Calculated properties

DFT (r2SCAN) gives the (11-21) surface of lanthanum manganese iron sulfide La3MnFeS7 (P63, hexagonal) (remark: may be polar) a surface energy σ of 0.72 J/m2.
r2SCAN+rVV10 gives the (102) surface of Zn2GeSe4 (I-42m, tetragonal) a surface energy σ of 0.59 J/m2.
r2SCAN+rVV10 gives the (11-20) surface of ZnS (zinc sulfide) (P6222, hexagonal) a surface energy σ of 0.61 J/m2.
r2SCAN+rVV10 predicts that the (010) surface of Au-In-Bi compound Au3InBi2 (Cmcm, orthorhombic) has a surface energy σ of 0.76 J/m2.
DFT (r2SCAN) gives the (10-10) surface of CsAs3O8 (P-3, trigonal) a surface energy σ of 0.48 J/m2.
DFT (r2SCAN) predicts that the (11-20) surface of manganese chromium selenide Mn3CrSe6 (R-3, rhombohedral) has a surface energy σ of 0.50 J/m2.
DFT (r2SCAN) predicts that the (103) surface of Ti3Al2 (I4/mmm) has a surface energy σ of 1.93 J/m2.
DFT (r2SCAN) gives the (010) surface of K6Si10O23 (Amm2, orthorhombic) a surface energy σ of 1.23 J/m2.
r2SCAN+rVV10 predicts that the (11-1) surface of gold gallium selenide AuGaSe2 (Cc, monoclinic) has a surface energy σ of 0.55 J/m2.
r2SCAN+rVV10 gives the (20-1) surface of Sn3Se3S (P21/m, monoclinic) (remark: perhaps lowered by a distortion) a surface energy σ of 0.28 J/m2.
r2SCAN+U predicts that the (130) surface of YCrGeO5 (Pbam) has a surface energy σ of 1.69 J/m2.
DFT (r2SCAN) gives the (01-12) surface of iridium germanide Ir2Ge3 (R-3c, rhombohedral) a surface energy σ of 1.10 J/m2.
DFT (r2SCAN) gives the (11-23) surface of GdGa3(BO3)4 (gadolinium gallium borate) (R32, rhombohedral) a surface energy σ of 1.16 J/m2.
DFT (r2SCAN) gives the (10-10) surface of Nb2CP MAX phase a surface energy σ of 1.91 J/m2.
DFT (r2SCAN) predicts that the (001) surface of Pb2B2O5 (P1, triclinic) has a surface energy σ of 0.61 J/m2.
DFT (r2SCAN) gives the (010) surface of CdSiN2 (Pna21, orthorhombic) a surface energy σ of 1.91 J/m2.